First-principles data

Within PBEsol+D3(BJ), a neutral As interstitial in InGa6AsSb6 (P1) (42-atom cell) is found to have a computed energy gap between occupied and unoccupied states of 0.000 eV.

A neutral In-on-As antisite (site 7 of 7) in In2Al5As7 (Cm) (42-atom cell) was studied in B3PW91, where its computed energy gap between occupied and unoccupied states equals 0.881 eV, its total spin moment per cell equals 2 Bohr magnetons and its largest on-site spin moment equals 0.325 Bohr magnetons.

Substitutional carbon on the zinc site in SnZnCu2S4 (I-42m) (1 out of 4) was studied in r²SCAN, where its computed energy gap between occupied and unoccupied states equals 0.000 eV.

SnPb7S6Se2 (P-1) was studied in GGA-PBEsol, where its computed energy gap between occupied and unoccupied states equals 0.019 eV.

Hg2SeTe (P3m1) was studied in N12, where its computed energy gap between occupied and unoccupied states equals 0.000 eV.

Within DD-RSH-CAM, substitutional bismuth on the silicon site in Ti3SiO8 (P2/m) (1 out of 4) is found to have a computed energy gap between occupied and unoccupied states of 1.638 eV, a total spin moment per cell of 1 Bohr magnetons and a largest on-site spin moment of 0.242 Bohr magnetons.

Ge4Si3C3 (Cm) was studied in HSE, where its computed energy gap between occupied and unoccupied states equals 0.000 eV.

Substitutional nickel on the gold site in AuNaO2 (Cmcm) (1 out of 8) was studied in DD-RSH-CAM, where its computed energy gap between occupied and unoccupied states equals 3.796 eV, its total spin moment per cell equals 1 Bohr magnetons and its largest on-site spin moment equals 1.284 Bohr magnetons.

A neutral Cd vacancy (site 1 of 3) in MgCd3S3Se (Pm) (32-atom cell) was studied in DD-RSH-CAM, where its computed energy gap between occupied and unoccupied states equals 0.000 eV and its largest on-site spin moment equals 0.452 Bohr magnetons.

Within r2SCAN+rVV10, substitutional germanium on the selenium site in 2H beta-GaSe (1 out of 16) is found to have a computed energy gap between occupied and unoccupied states of 0.359 eV.

Rh substituting for Al in RuAl2 (I4/mmm) (1 in 18) was studied in WC, where its computed energy gap between occupied and unoccupied states equals 0.000 eV.

The neutral arsenic vacancy (site 1 of 4) in Al2Ga5As7 (I-4m2) (periodic cell with 28 atoms) was studied in LDA, where its computed energy gap between occupied and unoccupied states equals 0.000 eV.

Substitutional bismuth on the tellurium site (site 4 of 4) in Zn7HgS4Te4 (P3m1) (1 out of 12) was studied in LDA, where its computed energy gap between occupied and unoccupied states equals 0.000 eV.

Ga4PAs2Sb (Pm) was studied in optPBE-vdW (remark: doubtful: the k-points may have missed a band edge, or a crossing of bands), where its computed energy gap between occupied and unoccupied states equals 0.084 eV.

Within HSE, CrIn2TeO8 (Cmmm) is found to have a computed energy gap between occupied and unoccupied states of 2.067 eV and a largest on-site spin moment of 1.851 Bohr magnetons.

Within DD-RSH-CAM, substitutional beryllium on the selenium site (site 2 of 2) in epsilon-InSe (1 out of 16) (remark: doubtful: the step to a band edge, which was taken from another method's bands, may not hold here) is found to have a computed energy gap between occupied and unoccupied states of 0.000 eV.